Q: What does r2SCAN+rVV10 give for Cs2Mn3S4 (C222)?
A: The ΔHf is -1.33 eV atom⁻¹.

Q: What does r2SCAN+rVV10 give for rhombohedral Tl3La3HfSe8 (R-3m)?
A: The ΔHf is -1.59 eV atom⁻¹.

Q: What does r2SCAN give for Ca6PtAu (Amm2)?
A: The ΔHf is -0.56 eV atom⁻¹.

Q: What does r2SCAN give for monoclinic Ni4AlSi (C2/m)?
A: The ΔHf is -0.44 eV atom⁻¹.

Task: estimate the r2SCAN result for orthorhombic Gd2CoSn4 (Amm2).
Answer: ΔHf -0.49 eV atom⁻¹

Q: What does r2SCAN+rVV10 give for monoclinic C6H6BrN5 (P21)?
A: The ΔHf is 0.01 eV atom⁻¹.

Task: estimate the r2SCAN result for Sc4Zn2InGa (R-3m).
Answer: ΔHf -0.51 eV atom⁻¹

Task: estimate the r2SCAN result for Y4CoAu (P-1).
Answer: ΔHf -0.33 eV atom⁻¹